## NbSiC (space group P4/nmm, No. 129)
PET-MAD-S 1.6 (machine-learned potential) results
arithmetic mean of the Voigt and Reuss shear moduli: 62.17 GPa
VRH-averaged elastic modulus E: 168.8 GPa
stiffness matrix element C11: 314.7 GPa
stiffness matrix element C12: 170.0 GPa
stiffness matrix element C13: 112.3 GPa
stiffness matrix element C33: 361.7 GPa

## Pd3Si2 (space group R-3m, No. 166)
SevenNet-l3i5 (machine-learned potential) results
arithmetic mean of the Voigt and Reuss shear moduli: 27.67 GPa
VRH-averaged elastic modulus E: 77.48 GPa
stiffness matrix element C11: 132.2 GPa
stiffness matrix element C12: 95.75 GPa
stiffness matrix element C13: 142.0 GPa
stiffness matrix element C33: 321.8 GPa

## LaHSe2 (space group P21/m, No. 11)
SevenNet-0 (machine-learned potential) results
remark: doubtful: the cell is unstable against strain in DFT
arithmetic mean of the Voigt and Reuss shear moduli: 10.32 GPa
VRH-averaged elastic modulus E: 27.34 GPa
VRH Poisson's ratio: 0.325
aggregate compressional wave velocity VP: 2.834 km/s
speed of sound (shear waves, polycrystal): 1.444 km/s
Debye temperature derived from elastic moduli: 164.8 K

## GaIn4P2Sb3 (space group R3m, No. 160)
PBEsol results
arithmetic mean of the Voigt and Reuss shear moduli: 24.46 GPa
VRH-averaged elastic modulus E: 63.33 GPa
stiffness matrix element C11: 87.24 GPa
stiffness matrix element C12: 35.96 GPa
stiffness matrix element C13: 29.34 GPa
stiffness matrix element C33: 99.36 GPa

## manganese germanium nitride (MnGeN2) (space group P63/mmc, No. 194)
PET-OMat-S (machine-learned potential) results
arithmetic mean of the Voigt and Reuss shear moduli: 103.3 GPa
VRH-averaged elastic modulus E: 251.6 GPa
stiffness matrix element C11: 227.4 GPa
stiffness matrix element C12: 71.43 GPa
stiffness matrix element C13: 93.05 GPa
stiffness matrix element C33: 432.4 GPa

## Cd2Au2YMg (space group P-3m1, No. 164)
PET-OMAD-S (machine-learned potential) results
arithmetic mean of the Voigt and Reuss shear moduli: 24.47 GPa
VRH-averaged elastic modulus E: 66.64 GPa
stiffness matrix element C11: 143.5 GPa
stiffness matrix element C12: 96.07 GPa
stiffness matrix element C13: 44.17 GPa
stiffness matrix element C33: 100.7 GPa

## AlCu4Sc (space group F-43m, No. 216)
SevenNet-0 (machine-learned potential) results
arithmetic mean of the Voigt and Reuss shear moduli: 28.95 GPa
VRH-averaged elastic modulus E: 79.90 GPa
stiffness matrix element C11: 135.2 GPa
stiffness matrix element C12: 98.91 GPa
stiffness matrix element C44: 39.60 GPa
VRH Poisson's ratio: 0.380

## Ag10SiGe (space group Imm2, No. 44)
PET-OMat-S (machine-learned potential) results
arithmetic mean of the Voigt and Reuss shear moduli: 16.98 GPa
VRH-averaged elastic modulus E: 47.89 GPa
highest zone-center phonon frequency of the computed cell: 172.2 cm-1
ΔH_mix relative to Ag5Si (P-62m) and Ag5Ge (P-62m): 0.179 meV atom⁻¹
VRH Poisson's ratio: 0.410
aggregate compressional wave velocity VP: 3.454 km/s

## GaAl2P3 (space group Imm2)
PET-OMAD-S (machine-learned potential) results
arithmetic mean of the Voigt and Reuss shear moduli: 43.22 GPa
VRH-averaged elastic modulus E: 110.1 GPa
VRH Poisson's ratio: 0.274
HV (empirical estimate): 6.526 GPa
aggregate compressional wave velocity VP: 6.868 km/s
speed of sound (shear waves, polycrystal): 3.830 km/s

## Sn2BaRb2Te4 (space group C2/m, No. 12)
MACE-MPA-0 (machine-learned potential) results
arithmetic mean of the Voigt and Reuss shear moduli: 6.43 GPa
VRH-averaged elastic modulus E: 16.74 GPa
VRH Poisson's ratio: 0.301
aggregate compressional wave velocity VP: 2.202 km/s
speed of sound (shear waves, polycrystal): 1.175 km/s
Debye temperature derived from elastic moduli: 112.6 K

## Li4IClBr2 (space group I-4, No. 82)
SevenNet-l3i5 (machine-learned potential) results
arithmetic mean of the Voigt and Reuss shear moduli: 5.95 GPa
VRH-averaged elastic modulus E: 16.24 GPa
highest zone-center phonon frequency of the computed cell: 366.4 cm-1
VRH Poisson's ratio: 0.364
aggregate compressional wave velocity VP: 3.175 km/s
speed of sound (shear waves, polycrystal): 1.469 km/s

## ZnCd5Se3Te3 (space group P3m1, No. 156)
PET-MAD-S 1.6+D3(BJ) (machine-learned potential) results
arithmetic mean of the Voigt and Reuss shear moduli: 14.69 GPa
VRH-averaged elastic modulus E: 39.78 GPa
stiffness matrix element C11: 66.11 GPa
stiffness matrix element C12: 35.40 GPa
stiffness matrix element C13: 31.38 GPa
stiffness matrix element C33: 80.34 GPa

## AlPdMg4 (space group I422, No. 97)
EAM (force field) results
arithmetic mean of the Voigt and Reuss shear moduli: 8.89 GPa
VRH-averaged elastic modulus E: 25.40 GPa
stiffness matrix element C11: 62.47 GPa
stiffness matrix element C12: 62.16 GPa
stiffness matrix element C13: 47.71 GPa
stiffness matrix element C33: 96.47 GPa

## PbOsBe (space group I4mm, No. 107)
N12 results
arithmetic mean of the Voigt and Reuss shear moduli: 87.11 GPa
VRH-averaged elastic modulus E: 216.7 GPa
stiffness matrix element C11: 300.7 GPa
stiffness matrix element C12: 105.2 GPa
stiffness matrix element C13: 57.41 GPa
stiffness matrix element C33: 242.9 GPa

## MoTa4Ti (space group C2/m, No. 12)
EAM (force field) results
arithmetic mean of the Voigt and Reuss shear moduli: 68.09 GPa
VRH-averaged elastic modulus E: 181.4 GPa
VRH Poisson's ratio: 0.332
aggregate compressional wave velocity VP: 4.448 km/s
speed of sound (shear waves, polycrystal): 2.229 km/s
Debye temperature derived from elastic moduli: 286.6 K

## TiSi3C4 (space group Amm2, No. 38)
PBEsol results
arithmetic mean of the Voigt and Reuss shear moduli: 113.4 GPa
VRH-averaged elastic modulus E: 286.9 GPa
VRH Poisson's ratio: 0.265
aggregate compressional wave velocity VP: 10.20 km/s
speed of sound (shear waves, polycrystal): 5.767 km/s